Relaxed structures from a DFT study of In on Hf's site near the interface of amorphous HfO2 on amorphous In2O3

They can include metastable forms and reference structures, such as a clean host or a free molecule. Learned potentials proposed many of the starting structures, and made any amorphous part.

A periodic cell (Hf79In105O316, net moment 1 μB), relaxed in HSE06:
500
Lattice="11 11 0 -11 11 0 0 0 26.2338" pbc="T T T"
O -3.19 3.625 0.002
O -0.133 9.507 0.029
O -0.131 20.494 0.023
Hf -3.303 8.132 0.237
Hf 7.725 8.114 0.248
Hf -5.374 5.458 0.336
O -1.492 7.192 0.315
O -5.252 9.452 0.322
O 5.802 9.46 0.304
Hf -5.403 16.489 0.341
O -1.476 18.162 0.305
O -0.038 4.564 0.408
O -0.007 15.524 0.401
In 1.792 5.669 0.526
O 3.894 6.433 0.532
In 1.817 16.636 0.528
O 3.911 17.405 0.49
In -1.195 11.231 0.631
O 1.042 11.835 0.585
O -9.986 11.86 0.583
In 9.805 11.222 0.679
O -3.293 11.863 0.745
O 7.709 11.885 0.771
O 2.687 3.675 0.994
O 2.701 14.651 0.993
O -8.276 9.725 1.089
O 2.74 9.675 1.135
In -6.854 8.268 1.328
In 0.725 2.907 1.423
In 4.262 8.295 1.357
In -5.305 11.338 1.415
In 5.712 11.347 1.42
In 0.747 13.882 1.426
O -4.449 7.081 1.599
O 6.531 7.106 1.619
O -7.242 12.295 1.622
O 3.767 12.272 1.614
O -2.364 9.372 1.674
O 8.655 9.359 1.676
O -1.121 1.974 1.949
In -0.276 8.32 1.892
O -1.113 12.948 1.92
In -0.22 19.288 1.879
In -3.069 13.853 2.047
In 7.906 13.857 2.047
O 1.599 18.214 2.021
O 1.466 7.161 2.063
O -5.401 15.6 2.117
O 5.559 15.601 2.129
In -8.911 11.163 2.454
In 2.102 11.152 2.467
O -4.891 13.012 2.638
O 6.091 13.019 2.661
In -6.784 14.082 2.691
In 4.184 14.067 2.701
O 0.938 4.675 2.892
O 1.009 15.739 2.898
O -2.711 15.704 3.009
O 0.258 21.09 3.049
O 0.222 10.129 3.082
O -2.8 4.688 3.166
O 1.311 1.933 3.309
O -6.71 7.516 3.337
O 4.229 7.584 3.344
In -3.503 9.276 3.345
O -5.363 10.231 3.288
O 5.656 10.206 3.255
O 1.34 12.945 3.298
In -4.646 6.038 3.442
In 7.511 9.245 3.354
In -4.418 16.92 3.433
In -0.859 5.357 3.59
In -0.835 16.306 3.619
In 2.395 6.453 3.741
O -0.994 7.438 3.706
O -0.903 18.405 3.71
In 2.364 17.42 3.762
In -0.741 1.513 4.001
In -0.728 12.445 3.951
O 3.494 4.536 4.126
O -2.757 13.027 4.113
O 8.233 13.026 4.102
O 3.48 15.528 4.162
O -3.854 7.643 4.446
O 7.237 7.582 4.437
O -8.298 10.561 4.505
O 2.673 10.575 4.516
In 1.609 3.593 4.616
In -4.662 11.985 4.581
In 6.332 11.967 4.596
O 4.331 13.043 4.648
O -6.649 13.051 4.65
In 1.573 14.6 4.66
In -6.747 9.056 4.822
In 4.247 9.084 4.83
O -0.564 14.418 4.782
O -0.579 3.474 4.901
O 7.938 10.478 4.936
In 0.8 9.588 5.048
O -3.09 10.475 4.964
In 0.824 20.574 5.014
O 2.255 8.049 5.236
O 2.276 19.018 5.233
In -2.883 3.761 5.28
O -4.676 5.106 5.385
O -4.579 16.033 5.399
O 1.309 5.593 5.497
In -2.695 14.589 5.539
In -2.087 7.545 5.582
O 1.267 16.579 5.561
In -2.002 18.509 5.605
O -0.263 0.454 5.687
O -1.788 5.532 5.682
O -0.292 11.457 5.702
O -1.757 16.483 5.677
In -6.197 14.75 5.807
In 4.763 14.744 5.816
O 5.12 10.727 6.108
In -7.783 11.892 6.125
In 3.231 11.88 6.129
O -5.892 10.739 6.17
O -4.314 13.416 6.221
O 6.674 13.492 6.195
O 1.829 2.537 6.387
O -0.667 8.874 6.443
O 1.837 13.529 6.418
O -0.598 19.866 6.421
O -6.357 7.961 6.622
O 4.663 7.964 6.612
In -2.002 10.546 6.686
In 9.042 10.52 6.657
In -0.192 4.794 6.819
In 2.654 6.725 6.891
In -0.23 15.928 7.021
In 2.599 17.713 6.956
In 6.04 6.365 7.142
O 4.182 5.248 7.176
In -5.023 6.357 7.194
O -3.408 7.854 7.166
O 7.64 7.887 7.157
O 4.157 16.229 7.216
O -1.348 14.09 7.419
In 0.347 12.593 7.536
O -6.786 13.387 7.462
O 4.229 13.353 7.453
In 0.382 1.547 7.557
O -9.059 10.898 7.607
O 1.884 10.892 7.585
O -1.109 3.107 7.69
In 5.798 9.345 7.884
In -5.29 9.374 7.862
In -4.994 12.383 7.857
In 6.058 12.423 7.866
O 7.447 10.812 8.006
O 1.557 4.994 8.067
O -3.583 10.762 8.092
O 1.585 15.986 8.121
O 1.536 7.689 8.332
O -0.881 17.405 8.34
O 10.19 11.034 8.385
O -0.869 11.11 8.405
O -1.169 5.965 8.469
In 0.433 9.396 8.547
O 1.709 18.655 8.543
In 2.985 3.634 8.571
O -3.798 5.161 8.623
In 2.987 14.596 8.552
O -3.67 16.139 8.552
In 0.432 20.245 8.597
O 4.726 10.921 8.903
O -6.26 10.982 8.996
In -2.808 7.197 9.07
O 5.977 7.598 9.065
O -5.043 7.724 9.117
In -2.684 18.156 9.051
In -2.249 14.45 9.344
O 1.572 2.132 9.36
In -1.92 3.966 9.407
O 1.574 13.115 9.363
In 0.654 6.176 9.487
In -8.275 11.316 9.598
In 2.735 11.312 9.565
O -4.384 13.407 9.569
O -1.38 8.812 9.651
O 6.525 13.259 9.687
In 0.738 17.01 9.724
O -1.379 19.835 9.673
O -0.462 15.249 9.939
In 8.693 10.793 9.98
O 4.099 4.353 10.104
In -2.377 10.766 10.052
In -4.898 15.513 10.14
O 4.08 15.156 10.165
In 6.095 15.296 10.183
O -9.535 9.918 10.418
O 1.481 9.884 10.36
O -0.183 4.488 10.474
O -1.553 1.805 10.596
O 6.757 9.893 10.6
O -1.688 12.732 10.602
In 5.66 11.642 10.803
In -5.407 11.908 10.837
O -4.357 10.051 10.865
In 0.459 2.573 11.131
In 5.771 7.964 11.141
In 0.477 13.876 11.128
O -2.993 18.24 11.146
O -3.014 4.218 11.247
O -3.051 7.303 11.16
In -5.303 7.946 11.188
O 0.623 7.055 11.329
O -7.372 7.379 11.284
O 3.645 7.394 11.275
O 3.71 11.915 11.323
O -7.373 12.207 11.301
O -3.105 15.221 11.254
O 0.514 18.142 11.427
O 1.705 15.768 11.502
O -5.196 5.801 11.68
O 5.843 5.885 11.733
In -1.223 8.206 11.724
In -1.254 19.23 11.772
In 2.064 8.57 11.863
In 3.708 16.361 11.93
In 2.054 19.56 11.882
O 2.041 4.158 12.003
In 3.776 5.399 12.004
O 9.046 10.206 12.062
O -2.033 10.154 12.171
O 6.823 12.057 12.423
In 8.357 13.471 12.366
In -2.618 13.554 12.397
O -4.257 12.265 12.471
In 0.275 5.287 12.564
In -3.295 5.812 12.679
In -3.21 16.803 12.707
O 1.005 1.313 12.828
O 1.198 12.761 12.771
O -0.73 14.662 12.834
O -0.582 3.426 12.86
In 3.246 13.069 12.967
In -7.911 13.352 13.015
In 0.302 16.484 12.979
O 5.863 8.732 13.138
In -3.966 10.315 13.121
O -6.348 14.685 13.114
O 4.428 14.691 13.099
O -1.393 6.632 13.223
O -5.127 8.62 13.21
O 0.228 8.919 13.177
In 7.269 10.238 13.325
O 0.258 19.989 13.296
O -1.419 17.77 13.392
In 10.441 10.845 13.468
O -7.842 9.038 13.568
O 3.113 9.061 13.578
In -0.834 10.629 13.81
O 9.25 12.427 14.014
O -1.656 12.54 13.991
O 7.162 14.375 14.024
O -3.667 14.526 14.12
O 4.157 6.11 14.15
O 4.112 17.067 14.211
O 1.498 15.11 14.303
O 0.899 6.179 14.373
O -7.244 11.979 14.514
Hf 0.2 2.485 14.575
O 1.943 3.458 14.588
O -4.067 5.917 14.56
O 3.715 11.968 14.635
Hf 0.224 13.606 14.554
O -4.106 17.016 14.57
Hf 4.575 8.129 14.714
O 8.883 9.358 14.745
Hf -5.446 15.379 14.725
O 0.909 17.556 14.694
Hf -6.428 8.07 14.801
In -8.694 10.457 14.77
Hf 5.469 15.33 14.779
Hf -0.413 7.635 14.895
O -1.95 9.159 14.933
In 2.269 10.394 14.886
O -3.995 11.283 15.101
O 0.546 11.475 15.103
Hf -0.458 18.984 15.112
O 6.907 11.341 15.174
O -1.314 3.611 15.276
O -10.438 11.535 15.302
In 2.506 5.578 15.481
Hf 2.493 16.501 15.521
Hf -3.015 13.211 15.565
Hf 8.002 13.305 15.573
O -1.258 14.594 15.642
O 1.101 8.667 15.699
O 6.263 8.432 15.789
O 1.198 19.927 15.762
O -4.779 8.243 15.917
O 3.644 14.842 15.897
O 3.589 3.808 15.962
O -7.109 9.778 16.085
O 3.917 9.755 16.066
O -1.476 6.35 16.233
Hf 4.998 11.643 16.208
Hf -6.076 11.658 16.169
O -5.085 13.616 16.179
O 6.033 13.615 16.31
O -1.7 17.54 16.274
O 3.332 18.228 16.33
O 3.413 7.253 16.355
Hf -3.79 17.85 16.44
Hf -3.642 6.74 16.454
Hf 8.102 10.117 16.545
O 1.022 13.396 16.527
O -5.205 5.318 16.607
Hf -2.781 10.109 16.609
O -1.814 11.92 16.56
O -5.297 16.369 16.645
O 9.064 11.916 16.657
O 0.471 2.613 16.776
Hf -0.856 4.513 16.974
O -0.892 20.615 17.083
Hf -1.588 15.706 17.241
O -2.731 3.568 17.286
O 1.342 5.008 17.26
O -0.759 9.847 17.324
Hf 2.259 8.516 17.376
O -4.737 10.699 17.409
Hf 0.135 11.73 17.442
O -2.997 14.258 17.418
O 1.78 16.058 17.352
Hf 2.293 19.569 17.402
Hf -0.022 0.661 17.462
O 6.25 10.663 17.502
O -7.433 12.233 17.538
Hf 2.647 14.115 17.612
Hf 2.415 3.103 17.672
O -2.842 8.327 17.656
O 7.912 8.374 17.746
O 1.758 10.485 17.705
O 3.785 12.237 17.68
O -9.48 10.411 17.991
Hf -4.798 15.005 17.955
Hf 6.394 15.063 17.999
O 0.668 18.5 18.093
O 0.654 7.517 18.19
O -3.369 16.615 18.22
O -3.61 5.837 18.343
O -6.707 14.532 18.483
O 4.474 14.592 18.521
O -0.376 15.425 18.741
O 1.458 1.696 18.938
Hf -1.034 8.619 18.898
O -2.666 10.426 18.901
O 8.437 10.384 18.891
Hf -1.035 19.611 18.876
O -0.509 4.456 18.954
O 1.52 12.642 18.951
O -0.943 1.517 19.125
O -0.904 12.537 19.064
O 3.148 9.022 19.201
O -7.717 9.113 19.188
Hf 6.567 9.646 19.156
Hf -4.545 9.795 19.17
O 5.822 7.808 19.35
Hf 2.973 11.147 19.341
Hf 1.217 16.811 19.31
Hf 1.097 5.846 19.419
Hf -8.11 11.2 19.392
O -5.133 7.954 19.466
O 3.114 17.346 19.527
O 2.054 3.923 19.594
O 3.065 6.254 19.557
O 2.161 14.885 19.601
O 4.972 10.671 19.941
O -6.04 10.946 19.868
O -1.997 18.203 19.923
O -1.983 7.234 20.019
O -4.908 15.454 20.031
Hf 0.264 13.915 20.11
Hf 0.163 2.941 20.168
O 6.208 15.401 20.152
Hf -3.877 17.379 20.199
Hf -3.865 6.419 20.25
O -0.526 9.943 20.326
O -0.521 20.909 20.302
Hf 3.983 7.645 20.487
Hf -6.986 7.691 20.511
Hf -2.067 11.61 20.459
Hf 8.907 11.58 20.495
Hf -6.957 14.719 20.485
Hf 4.146 14.659 20.491
O 7.195 12.783 20.64
O 0.441 18.455 20.58
O 0.454 7.461 20.668
O 3.734 12.696 20.741
O -3.791 12.828 20.651
O -7.413 12.78 20.818
O 7.167 10.223 21.111
O -3.918 10.277 21.135
O 0.291 15.911 21.134
O 0.273 4.937 21.247
O 1.958 10.748 21.204
O -9.085 10.754 21.214
O -2.586 16.123 21.28
O -1.458 2.482 21.405
O -2.588 5.165 21.384
O -1.383 13.474 21.355
O -5.564 6.643 21.499
O 5.453 6.633 21.48
Hf 5.619 11.768 21.549
Hf -5.385 11.836 21.586
Hf 0.828 20.088 21.742
Hf 0.842 9.126 21.766
Hf -1.108 17.523 21.824
Hf -1.133 6.56 21.894
Hf -3.566 14.505 21.867
Hf 7.427 14.506 21.861
O 3.212 15.69 21.949
O 1.051 2.478 22.022
O 3.163 4.718 21.975
O 2.772 8.069 22.034
O 1.124 13.471 21.968
O -3.221 18.563 22.031
O 2.754 19.092 22.026
O -3.231 7.628 22.102
O -5.649 13.895 22.144
O 5.37 13.836 22.192
O -1.729 11.133 22.414
O 9.314 11.104 22.436
O -1.007 19.494 22.646
O -0.997 8.543 22.693
O -6.762 10.951 22.739
O 4.26 10.943 22.762
Hf -8.541 12.096 22.812
Hf 2.473 12.065 22.812
Hf 8.032 9.535 22.916
Hf -2.993 9.566 22.928
Hf 1.299 4.453 23.037
Hf 1.331 15.439 22.963
O 0.699 17.474 23.114
O -4.575 4.804 23.22
O 0.681 6.49 23.211
O -4.559 15.8 23.209
Hf -0.788 1.781 23.327
Hf -0.772 12.777 23.288
Hf -4.606 6.831 23.383
Hf 6.416 6.822 23.369
O -2.791 13.787 23.535
O 6.135 8.845 23.646
O 6.79 11.311 23.579
O -4.256 11.355 23.572
O 8.198 13.794 23.575
Hf -6.583 15.402 23.613
Hf 4.417 15.386 23.613
O -4.887 8.864 23.689
O 1.161 9.045 23.844
O -10.183 11.593 23.842
O 0.811 11.588 23.791
O -8.016 13.836 23.823
O 2.996 13.807 23.818
O 1.114 20.028 23.837
O 4.508 6.443 23.932
O -1.702 17.233 23.923
O 4.489 17.449 23.934
O -0.245 3.641 24.033
O -1.718 6.272 23.968
Hf 2.59 7.319 24.006
O -0.222 14.643 23.971
Hf 2.575 18.306 23.994
O 2.483 5.231 24.524
O 2.476 16.207 24.479
Hf -6.014 10.323 24.566
Hf 5.013 10.307 24.562
Hf -0.54 7.883 24.719
Hf -0.547 18.852 24.696
O -2.44 9.026 24.835
O 8.571 8.976 24.818
O -7.542 8.936 24.923
O 3.511 8.915 24.946
O 3.126 11.435 24.885
O -7.87 11.474 24.873
O -1.638 12.145 25.042
O 9.356 12.124 25.073
Hf 7.421 12.748 25.122
Hf -3.577 12.764 25.124
In -1.612 4.7 25.322
In -1.57 15.675 25.305
O -4.129 6.574 25.386
O -4.133 17.575 25.39
Hf -9.272 10.161 25.521
O -6.022 14.894 25.504
O 4.975 14.874 25.509
O 1.265 7.371 25.624
Hf 1.772 10.103 25.576
O -5.534 12.133 25.631
O 5.472 12.117 25.621
O 1.23 18.285 25.587
In 3.55 13.24 25.882
In -7.452 13.266 25.891
O -3.151 14.594 26.201

A periodic cell (Hf79In105O316, charge -1), relaxed in HSE06:
500
Lattice="11 11 0 -11 11 0 0 0 26.2338" pbc="T T T"
O -0.131 20.514 0.031
O -0.122 9.514 0.056
Hf 7.706 8.152 0.239
Hf -5.446 5.526 0.349
O -1.489 7.201 0.332
Hf -3.29 8.146 0.267
O -5.24 9.488 0.317
O 5.81 9.485 0.281
O -1.495 18.182 0.302
O -0.005 4.583 0.415
O -0.015 15.529 0.397
Hf -5.455 16.536 0.352
O 3.85 17.465 0.54
In 1.788 5.723 0.614
O 3.866 6.503 0.571
In -1.177 11.247 0.631
In 9.819 11.248 0.64
O 1.054 11.843 0.594
O -9.959 11.88 0.566
In 1.769 16.677 0.593
O -3.272 11.863 0.744
O 7.726 11.876 0.75
O 2.718 3.701 1.001
O 2.703 14.682 0.996
O -8.283 9.732 1.095
O 2.789 9.694 1.139
In 0.759 2.928 1.421
In -6.802 8.33 1.365
In -5.276 11.371 1.42
In 5.721 11.369 1.397
In 0.756 13.897 1.434
In 4.319 8.332 1.473
O -4.489 7.14 1.64
O -7.223 12.307 1.622
O 3.776 12.3 1.607
O 6.485 7.189 1.658
O 8.65 9.349 1.692
O -2.361 9.362 1.721
O -1.094 1.98 1.904
In -0.284 8.347 1.947
O -1.101 12.96 1.924
In -0.283 19.33 1.908
In -3.049 13.879 2.049
In 7.939 13.861 2.042
O 1.485 7.24 2.124
O -5.428 15.648 2.124
O 5.58 15.631 2.119
O 1.494 18.235 2.074
In -8.894 11.179 2.453
In 2.121 11.159 2.474
O 6.107 13.039 2.637
O -4.88 13.059 2.629
In -6.796 14.102 2.703
In 4.191 14.112 2.683
O 1.011 4.741 2.89
O 0.999 15.741 2.882
O -2.705 4.71 3.024
O -2.704 15.748 2.973
O 0.238 10.15 3.119
O 0.229 21.156 3.07
O 5.645 10.189 3.201
O 1.352 1.962 3.288
O -6.803 7.635 3.347
O -5.338 10.259 3.283
O 1.352 12.951 3.305
In -4.411 5.936 3.43
O 4.226 7.598 3.446
In -3.514 9.246 3.392
In 7.481 9.203 3.354
In -4.418 16.925 3.448
In -0.821 5.333 3.622
In -0.832 16.328 3.631
O -0.951 18.431 3.744
In 2.378 6.484 3.82
O -0.969 7.426 3.753
In 2.37 17.474 3.779
In -0.712 1.458 3.928
In -0.715 12.455 3.954
O -2.746 13.048 4.111
O 8.259 13.016 4.087
O 3.48 15.588 4.15
O 3.491 4.538 4.172
O -3.804 7.592 4.479
O 7.206 7.573 4.496
O -8.313 10.576 4.501
O 2.691 10.567 4.509
In 6.33 11.979 4.542
In 1.585 3.62 4.649
In -4.65 12 4.571
O -6.635 13.046 4.647
O 4.299 13.107 4.603
In 1.596 14.622 4.647
O -0.555 3.431 4.779
O -0.551 14.434 4.781
In -6.765 9.086 4.858
In 4.269 9.1 4.942
O 7.926 10.465 4.905
O -3.099 10.483 4.984
In 0.818 20.582 5.026
In 0.833 9.618 5.099
O 2.256 19.044 5.293
O -4.583 5.051 5.385
O 2.278 8.059 5.352
O -4.574 16.019 5.408
In -2.705 3.588 5.493
O 1.259 5.599 5.548
In -2.023 7.501 5.643
In -2.684 14.573 5.574
O 1.268 16.591 5.556
In -2.018 18.496 5.648
O -0.277 0.446 5.663
O -1.77 5.475 5.676
O -0.309 11.456 5.701
O -1.759 16.472 5.691
In -6.204 14.752 5.812
In 4.8 14.77 5.787
O 5.122 10.851 6.051
In -7.785 11.891 6.12
In 3.211 11.922 6.087
O -5.903 10.737 6.183
O -4.311 13.403 6.226
O 6.668 13.444 6.167
O 1.82 2.514 6.387
O 1.804 13.546 6.418
O -0.61 19.865 6.438
O -0.63 8.877 6.474
O -6.339 7.963 6.628
In 9.025 10.517 6.619
O 4.738 8.052 6.726
In -2.007 10.523 6.701
In -0.247 4.893 6.997
In 2.608 6.71 6.996
In -0.208 15.886 7.005
In 2.622 17.705 6.974
In -4.97 6.36 7.123
In 6.033 6.36 7.127
O 4.184 5.265 7.18
O -3.384 7.843 7.185
O 7.648 7.844 7.233
O 4.2 16.244 7.203
O -1.361 3.055 7.396
O -6.787 13.382 7.45
O 4.22 13.376 7.416
O -1.342 14.055 7.409
In 0.349 1.531 7.492
O 1.886 10.874 7.534
In 0.347 12.531 7.532
O -9.086 10.87 7.58
In 5.985 12.309 7.744
In -5.008 12.352 7.843
In -5.285 9.341 7.902
O 7.45 10.774 7.979
O 1.579 4.953 8.087
In 5.885 9.246 8.137
O -3.602 10.743 8.102
O 1.606 15.976 8.111
O -0.924 6.396 8.313
O -0.861 17.37 8.326
O 10.172 11.027 8.363
O -0.864 11.053 8.41
In 2.966 14.552 8.539
O -3.63 16.046 8.537
In 2.978 3.584 8.587
O -3.734 5.116 8.578
O 1.658 7.634 8.556
In 0.353 9.217 8.591
O 1.71 18.638 8.558
In 0.409 20.214 8.565
O 4.689 10.912 8.861
O -6.303 10.964 8.994
In -2.735 7.109 9.076
O 5.972 7.378 9.133
O -5.031 7.667 9.121
In -2.674 18.03 9.082
O 1.525 2.1 9.311
In -2.308 3.406 9.293
In -2.252 14.409 9.329
O 1.556 13.084 9.355
In 2.68 11.254 9.526
O 6.621 13.292 9.511
In -8.333 11.29 9.586
O -4.386 13.361 9.563
In 0.708 5.974 9.671
O -1.465 8.843 9.714
In 0.748 16.98 9.717
O -1.393 19.781 9.666
O -0.531 4.238 9.918
In 8.656 10.691 9.938
O -0.465 15.22 9.925
O 4.124 4.209 10.135
In -2.401 10.754 10.053
In 6.04 15.387 10.126
In -4.893 15.499 10.124
O 4.058 15.116 10.163
O 6.651 9.785 10.356
O -9.583 9.89 10.409
O 1.413 9.882 10.374
O -1.7 12.71 10.614
O 9.299 12.678 10.558
In 5.66 11.621 10.702
In -5.446 11.891 10.811
O -4.398 10.034 10.869
In 0.331 2.702 10.998
In 0.451 13.836 11.119
O -3.167 4.136 11.243
O -3.068 7.227 11.168
In -5.305 7.932 11.185
In 5.743 7.882 11.184
O 3.717 11.927 11.245
O -3.11 15.201 11.248
O -3.018 18.178 11.171
O 3.615 7.393 11.291
O -7.419 12.176 11.296
O 3.606 18.366 11.278
O 1.729 4.676 11.394
O 0.461 7.091 11.373
O 0.489 18.107 11.423
O 1.697 15.739 11.485
O -5.238 5.81 11.69
O 5.8 5.813 11.758
In -1.31 8.21 11.782
In 1.996 8.542 11.85
In -1.285 19.182 11.766
In 3.7 5.372 11.94
In 3.682 16.35 11.937
In 2.028 19.536 11.869
O 8.948 10.137 12.057
O -2.095 10.168 12.207
O 6.764 11.953 12.358
In 8.243 13.435 12.355
In -2.668 13.533 12.39
O -4.33 12.269 12.469
O 0.902 1.377 12.636
O -0.728 3.523 12.697
In -3.307 5.736 12.682
In -3.249 16.733 12.747
In 0.256 5.346 12.75
O 1.196 12.755 12.774
O -0.752 14.645 12.823
In 3.256 13.037 12.917
In -7.953 13.222 13.037
In 0.29 16.454 12.953
O 5.845 8.737 13.126
In -4.022 10.325 13.132
O -6.538 14.7 13.121
O 4.39 14.687 13.11
O -5.166 8.624 13.213
O 0.181 8.942 13.223
O -1.449 6.648 13.317
In 10.454 10.887 13.311
O 0.212 19.998 13.253
In 7.256 10.211 13.418
O -1.441 17.74 13.396
O -7.886 9.019 13.569
O 3.072 9.064 13.556
In -0.873 10.655 13.822
O 9.232 12.441 13.943
O 1.7 3.632 14.033
O -1.697 12.56 13.992
O 7.106 14.348 14.008
O 4.133 6.121 14.127
O -3.762 14.533 14.1
O 4.094 17.06 14.224
O 1.469 15.113 14.31
Hf 0.145 2.523 14.442
O 0.883 6.268 14.479
O -7.3 11.946 14.54
O -4.082 5.885 14.57
O 3.721 11.964 14.606
Hf 0.199 13.616 14.556
O -4.146 17.017 14.586
O 0.923 17.567 14.624
Hf 4.522 8.121 14.71
Hf -6.45 8.063 14.801
O 8.85 9.33 14.808
In -8.738 10.397 14.811
Hf 5.432 15.331 14.793
Hf -5.578 15.385 14.762
In 2.242 10.412 14.854
Hf -0.444 7.715 14.963
O -1.994 9.194 14.956
Hf -0.496 18.944 15.044
O -4.032 11.304 15.108
O 0.523 11.502 15.108
O 0.559 0.557 15.159
O -1.323 3.657 15.223
O 6.92 11.382 15.185
In 2.506 5.533 15.468
Hf 2.465 16.507 15.52
Hf -3.044 13.254 15.561
Hf 7.994 13.351 15.57
O -1.291 14.625 15.623
O 1.085 8.744 15.729
O 6.19 8.427 15.796
O 1.122 19.891 15.78
O -4.806 8.226 15.915
O 3.618 14.852 15.908
O 3.594 3.864 15.987
O -7.123 9.764 16.085
O 3.868 9.779 16.073
Hf -6.069 11.656 16.169
Hf 4.973 11.653 16.21
O -5.092 13.615 16.196
O -1.489 6.38 16.278
O 3.374 7.264 16.326
O 6.026 13.633 16.324
O -1.688 17.556 16.257
O 3.294 18.237 16.329
Hf -3.801 17.883 16.425
Hf -3.659 6.741 16.465
O 0.992 13.422 16.538
O 0.585 2.652 16.624
O -5.232 5.327 16.62
Hf -2.803 10.144 16.627
Hf 8.141 10.193 16.586
O -1.839 11.951 16.557
O 9.102 12 16.621
O -5.285 16.408 16.666
Hf -0.812 4.541 16.936
Hf -1.593 15.732 17.244
O -0.867 20.766 17.169
O -2.733 3.627 17.253
O 1.317 5.054 17.265
O -0.79 9.864 17.326
Hf 0.034 0.736 17.417
Hf 2.269 8.543 17.379
O -4.764 10.685 17.416
Hf 0.117 11.749 17.449
O -3 14.284 17.42
O 1.749 16.083 17.355
Hf 2.27 19.575 17.412
O 6.237 10.678 17.485
O -7.391 12.254 17.541
Hf 2.524 3.16 17.605
Hf 2.624 14.137 17.626
O -2.884 8.357 17.678
O 7.946 8.417 17.724
O 3.76 12.254 17.668
O 1.722 10.5 17.759
O -9.413 10.471 17.895
Hf -4.792 15.037 17.962
Hf 6.385 15.08 18.006
O 0.644 18.534 18.13
O 0.648 7.552 18.191
O -3.349 16.648 18.221
O -3.647 5.862 18.36
O -6.651 14.496 18.539
O 4.463 14.599 18.53
O -0.39 15.448 18.752
O 1.474 1.73 18.888
O -0.509 4.45 18.924
Hf -1.037 8.633 18.908
O 8.386 10.449 18.886
O -2.68 10.469 18.9
Hf -1.045 19.651 18.876
O 1.513 12.677 18.956
O -0.916 1.524 19.09
O -0.909 12.556 19.07
O -7.765 9.124 19.207
O 3.18 9.054 19.198
Hf 6.541 9.68 19.157
Hf -4.54 9.792 19.178
Hf 1.199 16.837 19.333
Hf 1.098 5.859 19.403
O 5.831 7.829 19.35
Hf -8.105 11.225 19.374
Hf 2.96 11.172 19.356
O 3.055 6.308 19.531
O -5.16 7.964 19.485
O 3.099 17.369 19.536
O 2.084 3.956 19.575
O 2.152 14.915 19.61
O 4.972 10.726 19.937
O -6.044 10.939 19.874
O -1.994 18.234 19.933
O -2.004 7.26 20.024
O -4.889 15.49 20.049
Hf 0.199 2.954 20.134
Hf 0.256 13.939 20.118
O 6.191 15.424 20.164
Hf -3.87 17.406 20.209
Hf -3.885 6.438 20.27
O -0.543 9.959 20.335
O -0.533 20.932 20.307
Hf -7.003 7.71 20.531
Hf 3.981 7.666 20.494
Hf -2.072 11.627 20.465
Hf 8.916 11.614 20.478
Hf -6.945 14.716 20.508
Hf 4.135 14.674 20.502
O 7.195 12.808 20.636
O 0.45 18.476 20.617
O 0.436 7.485 20.666
O -3.795 12.841 20.656
O 3.71 12.719 20.766
O -7.413 12.78 20.829
O 7.158 10.237 21.11
O -3.914 10.282 21.141
O 0.288 15.936 21.143
O 0.28 4.959 21.226
O -9.091 10.775 21.201
O 1.947 10.759 21.205
O -2.58 16.146 21.292
O -1.431 2.495 21.369
O -2.588 5.181 21.382
O -1.389 13.493 21.356
O -5.577 6.672 21.533
O 5.456 6.672 21.496
Hf -5.383 11.84 21.588
Hf 5.629 11.788 21.568
Hf 0.833 9.139 21.78
Hf -1.113 17.552 21.838
Hf 0.827 20.117 21.759
Hf -1.138 6.577 21.896
Hf -3.567 14.525 21.865
Hf 7.422 14.526 21.857
O 1.069 2.505 22.009
O 3.173 4.75 21.975
O 2.759 8.079 22.037
O 1.119 13.494 21.973
O 3.213 15.715 21.958
O -3.216 18.585 22.038
O -3.232 7.636 22.118
O -5.648 13.904 22.147
O 2.748 19.105 22.055
O 5.37 13.851 22.199
O 9.308 11.128 22.421
O -1.734 11.151 22.421
O -1.004 8.558 22.706
O -6.76 10.957 22.739
O -1.008 19.523 22.66
O 4.253 10.952 22.757
Hf -8.532 12.113 22.805
Hf 2.476 12.084 22.813
Hf -2.993 9.58 22.941
Hf 8.031 9.561 22.91
Hf 1.302 4.476 23.027
Hf 1.326 15.463 22.975
O 0.676 17.484 23.145
O -4.573 4.82 23.226
O 0.672 6.504 23.212
O -4.562 15.816 23.209
Hf -0.779 1.803 23.298
Hf -0.768 12.795 23.287
Hf -4.596 6.843 23.413
Hf 6.431 6.835 23.384
O -2.796 13.797 23.531
O 8.206 13.789 23.541
Hf 4.411 4.427 23.624
O 6.778 11.328 23.553
O -4.255 11.363 23.571
Hf 4.415 15.406 23.626
O -4.884 8.876 23.698
O 6.142 8.857 23.655
O -10.18 11.604 23.816
O 0.81 11.6 23.778
O -8.005 13.85 23.824
O 3 13.823 23.825
O 1.15 9.051 23.862
O -1.735 17.262 23.93
O 1.113 20.039 23.854
O -0.243 3.66 24.022
O -1.726 6.288 23.981
O 4.523 6.465 23.964
Hf 2.588 7.328 24.019
O -0.232 14.665 23.971
O 4.503 17.461 23.993
Hf 2.573 18.319 24.024
O 2.491 5.247 24.509
O 2.478 16.225 24.477
Hf -6.009 10.341 24.572
Hf 5.011 10.318 24.562
Hf -0.541 7.895 24.736
Hf -0.553 18.871 24.711
O 8.566 9.011 24.824
O 3.506 8.938 24.921
O -7.535 8.956 24.93
O -2.441 9.039 24.855
O -7.863 11.49 24.874
O 3.124 11.452 24.889
O 9.367 12.13 25.039
O -1.624 12.156 25.041
Hf -3.562 12.776 25.126
Hf 7.437 12.768 25.112
In -1.586 4.717 25.338
In -1.577 15.699 25.307
O -4.137 6.592 25.425
O -4.143 17.588 25.422
Hf -9.261 10.175 25.532
O -6.025 14.931 25.517
O 4.968 14.914 25.528
O 1.266 7.373 25.639
Hf 1.791 10.103 25.595
O 5.48 12.145 25.603
O -5.522 12.16 25.63
O 1.222 18.299 25.604
In -7.441 13.281 25.895
In 3.552 13.26 25.885
O -3.136 3.589 26.205
O -3.131 14.586 26.199
